1. V6GeSb (Pm-3, no. 200), substitutional Zn on the Ge site, substitution level 1/4: r²SCAN-L (remark: doubtful: it includes the strain energy of another functional's geometry) substitution energy E_sub 1.71 eV
2. Ga2Al3N3P2 (R3m, no. 160), substitutional Si on the P site (next to 1 Al and 3 Ga), substitution level 1/8: PET-OMAD-S (machine-learned potential) substitution energy E_sub 1.40 eV
3. chalcopyrite silver thioaluminate, substitutional Pb on the Al site, substitution level 1/8: MACE-MPA-0+D3(BJ) (machine-learned potential) substitution energy E_sub 2.83 eV
4. Ta2Nb2Mn (I4/mmm, no. 139), substitutional W on the Ta site, substitution level 1/10: DFT-HSE06 (remark: doubtful: it includes the strain energy of another functional's geometry) substitution energy E_sub 0.45 eV
5. ordered Hf0.5Ti1.5NbC3 (C2/m, no. 12), substitutional B on the C site (site 2 of 2), substitution level 1/18: OFR2 (remark: doubtful: it includes the strain energy of another functional's geometry) substitution energy E_sub 0.75 eV
6. NiAs-type IrSb, substitutional Ru on the Ir site, substitution level 1/24: DFT-r2SCAN substitution energy E_sub 0.22 eV
7. theta-aluminum(III) oxide, substitutional Nb on the Al site (6-fold site), substitution level 1/12: r²SCAN+rVV10 (remark: doubtful: it includes the strain energy of another functional's geometry) substitution energy E_sub 3.89 eV
8. A15 niobium-three-tin (Pm-3n, no. 223), substitutional Ge on the Sn site, substitution level 1/8: DFT-r2SCAN substitution energy E_sub -0.43 eV
9. ordered Hf0.75Zr0.25Fe (P4/mmm, no. 123), substitutional Os on the Fe site (next to 4 Hf and 4 Zr), substitution level 1/16: DFT-r2SCAN substitution energy E_sub -1.21 eV
10. Hf3Zr3NbN8 (R-3m, no. 166), substitutional Pb on the Zr site, substitution level 1/6: SevenNet-0 (machine-learned potential) substitution energy E_sub 5.75 eV
11. L12 AuCu3 (Pm-3m, no. 221), substitutional Al on the Cu site, substitution level 1/24: DFT-r2SCAN substitution energy E_sub -0.77 eV
12. CaAlSi (I41md, no. 109), substitutional Ga on the Si site, substitution level 1/10: DFT-HSE06 substitution energy E_sub 0.05 eV
13. LaNiIn (P31m), Zn substituting for In, 1 in 9: MACE-MPA-0 (machine-learned potential) substitution energy E_sub 0.38 eV
14. Mn2FeCo (Pmm2, no. 25), substitutional Re on the Mn site (next to 2 Co, 4 Fe and 6 Mn), substitution level 1/16: SevenNet-0 (machine-learned potential) substitution energy E_sub 0.02 eV
15. BaSi2 (P4332), Zr substituting for Ba, 1 in 8: DFT (LDA) (remark: doubtful: it includes the strain energy of another functional's geometry) substitution energy E_sub 1.96 eV
16. PtPb2 (I4/mcm, no. 140), substitutional Bi on the Pb site, substitution level 1/16: DFT-PBEsol substitution energy E_sub -0.07 eV
17. Y2Au3Ga4Al (C222, no. 21), substitutional Hf on the Y site, substitution level 1/6: MS1 (remark: doubtful: it includes the strain energy of another functional's geometry) substitution energy E_sub 1.99 eV
18. Be3ZnTe4 (P-43m, no. 215), substitutional Au on the Be site, substitution level 1/12: DFT-HSE06 (remark: doubtful: it includes the strain energy of another functional's geometry) substitution energy E_sub 1.59 eV
19. Au7AgIn2Sn2 (C2/m, no. 12), substitutional Ga on the Sn site, substitution level 1/4: DFT-r2SCAN (remark: doubtful: it includes the strain energy of another functional's geometry) substitution energy E_sub 0.17 eV
20. wolframite-type InVO4 (P2/c), Ni substituting for In, 1 in 4: DFT-HSE06 (remark: doubtful: it includes the strain energy of another functional's geometry) substitution energy E_sub 2.60 eV
21. La2Pd4Ge3Si (P-4m2), In substituting for Pd (site 1 of 3), 1 in 16: PET-MAD-S 1.6 (machine-learned potential) substitution energy E_sub 0.86 eV
22. monoclinic dibarium titanate, substitutional Ga on the Ti site, substitution level 1/4: DFT-PBEsol substitution energy E_sub 6.04 eV
23. CrRh2Se4 (P-1, no. 2), substitutional Ir on the Rh site, substitution level 1/8: r²SCAN+rVV10 (remark: doubtful: it includes the strain energy of another functional's geometry) substitution energy E_sub 0.65 eV
24. CsRbTl2I4 (P2/m), In substituting for Tl (site 1 of 2), 1 in 8: BEEF-vdW (remark: doubtful: it includes the strain energy of another functional's geometry) substitution energy E_sub 0.38 eV